First-principles data

compound	case	theory	remark	result
clean (110) surface of tantalum	Ga atom (in C2H6Ga; bonded to 2 C, and to 4 Ta of the surface) of the adsorbed product of the step GaMe3 → GaMe2* + Me*, coverage 0.81 per nm²	PBEsol ΔSCF on r2SCAN+rVV10 geometries	its lab check passed, but had no case like this; its calibration, in a metal, may not carry over; the product may have lower forms	Ga 2p3/2 core-level binding energy relative to E_F (calibrated against one experimental peak) 1116.15 eV
bare Co(0001)	Ga atom (in C2H6Ga; bonded to 2 C, and to 3 Co of the surface) of the adsorbed product of the step GaMe3 → GaMe2* + Me*, coverage 1.19 per nm²	PBEsol ΔSCF on r2SCAN+rVV10 geometries	its lab check passed, but had no case like this; its calibration, in a metal, may not carry over; the product may have lower forms	Ga 2p3/2 core-level binding energy relative to E_F (calibrated against one experimental peak) 1116.09 eV
GaN(10-10), with one F on each top Ga and one H on each top N	surface Ga atom (bonded to 3 N, and to Cl of the adsorbate; 1.6 Å below the adsorbate-free surface's top heavy atom) beside reacted HfCl4 (turned into Cl4FHf (with F from the slab, on F and Ga)), coverage 1.01 per nm²	PBEsol ΔSCF on r2SCAN+rVV10 geometries	its lab check passed, but had no case like this; its calibration, in a metal, may not carry over; other products may be lower	Ga 2p3/2 binding energy (referenced to the vacuum level of the adsorbate-free surface, calibrated to one measured line) 1123.83 eV
Br-terminated Si(100)-(2×1) (one Br per dimer atom)	Ga atom (in C2H6Ga; bonded to 2 C, and to Br of the surface) of reacted GaMe3 (split into C2H6BrGa (with Br from the slab, with no bond to the surface) and CH3 (on Si)), coverage 0.85 per nm²	r2SCAN ΔSCF on r2SCAN+rVV10 geometries	its lab check passed, but had no case like this; its calibration, in a metal, may not carry over; other products may be lower	Ga 2p3/2 binding energy (referenced to the vacuum level of the adsorbate-free surface, calibrated to one measured line) 1123.01 eV
pristine (010) facet of β-phase Ga2O3	surface Ga atom (bonded to 3 O, and to Cl of the adsorbate; 0.1 Å above the adsorbate-free surface's top heavy atom; Ga-O 1.81 to 1.91 Å, Ga-adsorbate Cl 2.22 Å) beside reacted ZrCl4 (split into Cl3Zr (on Ga and O) and Cl (on Ga)), coverage 0.73 per nm²	r2SCAN ΔSCF on r2SCAN+rVV10 geometries	its lab check passed, but had no case like this; the surface is metastable, as it has a lower form; its calibration, in a metal, may not carry over; other products may be lower	Ga 2p3/2 binding energy (referenced to the vacuum level of the adsorbate-free surface, calibrated to one measured line) 1123.79 eV
bare GaAs(110)	surface Ga atom (bonded to 3 As, and to P of the adsorbate; 0.5 Å below the adsorbate-free surface's top heavy atom) beside intact adsorbed PH3, coverage 0.74 per nm²	HSE06 ΔSCF on r2SCAN+rVV10 geometries	its lab check passed, but had no case like this; its calibration, in a metal, may not carry over	Ga 2p3/2 binding energy (referenced to the vacuum level of the adsorbate-free surface, calibrated to one measured line) 1121.95 eV
hydroxylated rutile SnO2(110) slab, 4.7 terminal OH and 4.7 μ-OH per nm²	Ga atom (in C2H5Ga; bonded to C, and to 4 O of the surface) of the adsorbed product of the step O-H* + O-GaEt2* → (O)2GaEt* + C2H6 (earlier: GaEt3 binds at O-H and loses Et as C2H6), coverage 0.78 per nm²	r2SCAN ΔSCF on r2SCAN+rVV10 geometries	its lab check passed, but had no case like this; its calibration, in a metal, may not carry over; the product may have lower forms	Ga 2p3/2 binding energy (referenced to the vacuum level of the adsorbate-free surface, calibrated to one measured line) 1123.02 eV
amorphous InGaZnO4 with a surface OH density of 6.9 nm⁻²	surface Ga atom (bonded to 4 O, and to Cl of the adsorbate; 2.3 Å below the adsorbate-free surface's top heavy atom) beside the adsorbed product of the step O-H* + O-ZrCl3* → (O)2ZrCl2* + HCl (earlier: ZrCl4 binds at O-H and loses Cl as HCl), coverage 0.86 per nm²	PBEsol ΔSCF on r2SCAN+rVV10 geometries	its lab check passed, but had no case like this; one small patch, and a learned potential made the glass; the surface is metastable, as it has a lower form; its calibration, in a metal, may not carry over; the product may have lower forms	Ga 2p3/2 binding energy (referenced to the vacuum level of the adsorbate-free surface, calibrated to one measured line) 1121.86 eV